Calculated properties

clean ruthenium (0001) surface, inhibitor layer of benzenethiol (bound by PhSH → C6H5S* + ½ H2), in-plane cell area 1.57 nm² by RPBE//r²SCAN+rVV10 (remark: r2SCAN+rVV10 missed its lab check on layers' densities and losses) => saturation coverage (until sites run out or further molecules gain over 2.0 eV less than the first) 2.5 molecules per nm²
amorphous SiO2 with 4.1×10¹⁴ OH/cm², reaction O-[C3H9Si]* + LaCp3 → O-La(C5H5)2* + [C3H9Si]C5H5 (LaCp3 = tris(cyclopentadienyl)lanthanum) at a full inhibitor layer of (dimethylamino)trimethylsilane (bound by SiMe3(NMe2) + H* → SiC3H9* + C2H7N; 2.8 per nm²), less one molecule per cell,, surface cell area 1.45 nm², p = 10 Pa by transition-state theory on HSE06-D3(BJ)//r²SCAN+rVV10 (remark: not checked against measurements; one patch of a glass that a learned potential made; the slab has a lower form; with estimated vibrations) => log10 of the rate constant of the reaction from the adsorbed state in s⁻¹ (250 °C) -19.7
bare Mo(110), (tert-butylimido)tris(dimethylamido)tantalum adsorbed on a full inhibitor layer of butanethiol (bound by BuSH → C4H9S* + ½ H2; 5.9 per nm²), less one molecule per cell,, 1.54 nm² cell by r²SCAN+rVV10 (remark: its electronic state is in doubt) => shortest distance from the molecule's Ta to an inhibitor's H 3.43 Å, height of the precursor's Ta above the undisturbed layer's top heavy atom 3.6 Å, net Bader charge of the adsorbed molecule 0.01 e
bare TiN(100), reaction TiCl4 → TiCl3* + Cl* at a full inhibitor layer of acetylacetone (enol) (bound by Hacac → C5H7O2* + ½ H2; 3.4 per nm²), less one molecule per cell,, 1.78 nm² cell, gas at 10 Pa by transition-state theory on r²SCAN+rVV10 (remark: not checked against measurements; from a constrained structure, not a true saddle; the adsorbed precursor is ionized, so this holds only at about one per cell; the rate leaves out the wait in a deeper state, so may be far too fast; the top may be a constrained point on the way into the layer; with estimated vibrations) => log10 of the prefactor of the reaction from the adsorbed state in s⁻¹ (250 °C) 11.5, log10 of the rate constant of the reaction from the adsorbed state in s⁻¹ (250 °C) 13.0
clean tungsten (110) surface, reaction [C4H9S]* + Ru(tmm)(CO)3 → [C4H9S]Ru(tmm)(CO)2* + CO (Ru(tmm)(CO)3 = tricarbonyl(trimethylenemethane)ruthenium) at a full inhibitor layer of butanethiol (bound by BuSH → C4H9S* + ½ H2; 6.1 per nm²), less one molecule per cell,, in-plane cell area 1.48 nm² by optB88-vdW//r²SCAN+rVV10 (remark: not checked against measurements; from a constrained structure, not a true saddle; the reference layer relaxed to a lower form; the top may be a constrained point on the way into the layer) => transition-state energy (relative to the separated reactants) 1.61 eV
disordered RuO2 on Ru(0001) with an OH density of 3.8 nm⁻² (ruthenium native-oxide model), tetrakis(dimethylamido)hafnium adsorbed on a full inhibitor layer of bis(dimethylamino)dimethylsilane (bound by SiMe2(NMe2)2 + H* → SiC4H12N* + C2H7N; 1.9 per nm²), in-plane cell area 1.57 nm² by r²SCAN+rVV10 (remark: not checked against measurements; a surface atom is drawn up, over an unknown barrier; includes a rearrangement of the surface; one patch of a glass that a learned potential made) => molecular adsorption energy (negative if bound) -1.13 eV
a-Si3N4 with an areal density of 4.3 per nm² for NH2 and 4.3 per nm² for NH, Si(NCO)4 adsorbed, in-plane cell area 1.16 nm² by r²SCAN+rVV10 (remark: not checked against measurements; one patch of a glass that a learned potential made; the slab has a lower form) => molecular adsorption energy (negative if bound) -0.98 eV
OH/H-terminated Si(100)-(2×1) (one of each per dimer, all OH on the same side of the dimer row), RuO4 adsorbed, in-plane cell area 1.18 nm² by transition-state theory on rev-vdW-DF2//r²SCAN+rVV10 (remark: not checked against measurements; a lower, reacted state exists; an electron probably moves on adsorption) => Arrhenius activation energy of molecular desorption (250 °C) 0.61 eV, log10 of the rate constant of molecular desorption in s⁻¹ (150 °C) 8.9, log10 of the rate constant of molecular desorption in s⁻¹ (250 °C) 10.3, log10 of the rate constant of molecular desorption in s⁻¹ (350 °C) 11.2, log10 of the rate constant of molecular desorption in s⁻¹ (450 °C) 11.8
amorphous HfO2 with 6.7×10¹⁴ OH/cm², reaction Hf(NMe2)4 → HfC8H24N4(H)* (in which the surface's O-H bond parts, with what it took from the surface in brackets; Hf(NMe2)4 = tetrakis(dimethylamido)hafnium) at a full inhibitor layer of butyltrihydroxysilane (bound by Si(nBu)(OH)3 + OH* → SiC4H11O3* + H2O; 4.2 per nm²), surface cell area 1.19 nm², p = 10 Pa by transition-state theory on r²SCAN+rVV10 (remark: not checked against measurements; from a constrained structure, not a true saddle; one patch of a glass that a learned potential made; the reference layer relaxed to a lower form; the top may be a constrained point on the way into the layer; with estimated vibrations) => log10 of the prefactor of the reaction from the adsorbed state in s⁻¹ (250 °C) 9.4, log10 of the rate constant of the reaction from the adsorbed state in s⁻¹ (250 °C) 0.0
amorphous Al2O3 with 7.2×10¹⁴ OH/cm², H2O adsorbed on a full inhibitor layer of acetylacetone (enol) (bound by Hacac + OH* → C5H7O2* + H2O; 3.6 per nm²), surface cell area 1.11 nm², p = 10 Pa by transition-state theory on ωB97M-V//r²SCAN+rVV10 (remark: r2SCAN+rVV10 missed its lab check on layers' densities and losses; one patch of a glass that a learned potential made; the slab has a lower form) => log10 of the equilibrium fractional coverage by the intact molecule, ignoring reactions (250 °C) -4.5
wurtzite CoO(0001) with 5.7 bridging OH per nm² (a model of cobalt's native oxide), carrying the product of Ru(dmbd)(CO)3 → Ru(dmbd)(CO)2* + CO, reaction Ru(dmbd)(CO)2* + H2 → Ru(dmbd)(CO)2(H2) (which leaves the surface), surface cell area 1.40 nm², p = 10 Pa by transition-state theory on rev-vdW-DF2//r²SCAN+rVV10 (remark: not checked against measurements; its electronic state is in doubt; other bonds change too; this method nearly closes the oxide's gap) => log10 of the net rate per site in s⁻¹, ignoring competing reactions (150 °C) -8.8, log10 of the net rate per site in s⁻¹, ignoring competing reactions (250 °C) -6.5, log10 of the net rate per site in s⁻¹, ignoring competing reactions (350 °C) -4.9, log10 of the net rate per site in s⁻¹, ignoring competing reactions (450 °C) -3.7
clean copper (111) surface, reaction [C5H4N]* + HfCp2Me2 → Me* + [C5H4N]Hf(C5H5)2Me* (HfCp2Me2 = bis(cyclopentadienyl)dimethylhafnium) at a full inhibitor layer of pyridine (bound by pyridine → C5H4N* + ½ H2; 4.7 per nm²), less one molecule per cell,, in-plane cell area 1.48 nm² by r²SCAN+rVV10 (remark: not checked against measurements; an unconfirmed saddle) => transition-state energy (relative to the separated reactants) 1.86 eV, activation barrier (from the adsorbed state) 2.59 eV
amorphous TiO2 with 4.1×10¹⁴ OH/cm², reaction O-[C5H13O2Si]* + HfCl4 → O-HfCl3* + [C5H13O2Si]Cl* at a full inhibitor layer of trimethoxy(propyl)silane (bound by Si(nPr)(OMe)3 + H* → SiC5H13O2* + CH4O; 2.0 per nm²), surface cell area 1.46 nm², p = 10 Pa by transition-state theory on optB88-vdW//r²SCAN+rVV10 (remark: not checked against measurements; from a constrained structure, not a true saddle; one patch of a glass that a learned potential made; the product can fall back, so it assumes a further step that takes 1 s; the top may be a constrained point on the way into the layer; with estimated vibrations) => log10 of the net rate per site in s⁻¹, ignoring competing reactions (250 °C) -7.2, log10 of the net rate per site in s⁻¹, ignoring competing reactions (350 °C) -7.9